Calculated properties

At the MACE-MPA-0 (machine-learned potential) level, orthorhombic intermetallic RhCo₃Ni₂ (#38) ((001) biaxial strain, ε = +2.4%) shows an energy relative to the unstrained cell of 14.36 meV/atom and a mean in-plane stress, positive in tension of 7.893 GPa.
At the r²SCAN level, GaAl6Sb4As3 (R3m) (+1.5% biaxial strain in the (0001) plane) shows an energy relative to the unstrained cell of 4.955 meV/atom and a mean in-plane stress, positive in tension of 1.968 GPa.